Computed values

When the (001) β-OsP4 surface in No. 2 (d_slab = 18.7 Å) is calculated with LDA (remark: doubtful: it includes the strain energy of another functional's geometry), the surface energy σ is 2.0 J m-2.